Simulation summary

1. TiSi2O6 (C2), +0.5% biaxial strain in the (100) plane: r2SCAN meta-GGA (remark: doubtful) average electron effective mass 5.93 m₀
2. As4Mg3Y2 (P-43m), biaxial ε_∥ = -0.75%, (001) plane: DFT (PBE) average electron effective mass 0.44 m₀
3. AgAuCl3Cs (Ama2), biaxial ε_∥ = +1.2%, (001) plane: DFT (PBE) average electron effective mass 0.99 m₀
4. SnPbHf2O6 (Amm2): DFT-LDA average electron effective mass 0.33 m₀
5. Br6CdCs2Pb (Fm-3m): PBE+D3(BJ) average electron effective mass 0.26 m₀
6. AuI2K5O2 (Pbam), external pressure of 1 GPa: WC average electron effective mass 0.76 m₀
7. InGaN2 (P3m1): revPBE average electron effective mass 0.06 m₀
8. HfLaNaO6Sn (I-4): r2SCAN meta-GGA (remark: doubtful) average electron effective mass 1.10 m₀
9. Ba2O6SnZr (Fm-3m): mBJ average electron effective mass 0.45 m₀
10. BiIn3O6 (R3): RPBE average electron effective mass 0.86 m₀
11. GeSi7C8 (P3m1), +2% uniaxial strain along [0001], other dimensions held: r2SCAN+rVV10 (remark: doubtful: the result may have an error that comes from the set-up or the analysis) average electron effective mass 0.35 m₀
12. F6LiP (R-3), biaxial ε_∥ = +3%, (0001) plane: DFT (PBE) average electron effective mass 0.83 m₀
13. ordered Li4Ba0.5Sr0.5B2O6 (Cmmm): DFT (PBE) average electron effective mass 0.61 m₀
14. AlAsBBi (R3m): PBEsol+D3 average electron effective mass 0.29 m₀
15. ordered Ge0.3125Si0.6875 (Pm), biaxial ε_∥ = -0.5%, (001) plane: GLLB-SC average electron effective mass 0.27 m₀
16. ordered Ge0.25Si0.75O2 (C2), biaxial ε_∥ = +1%, (001) plane: DFT (PBEsol) average electron effective mass 0.63 m₀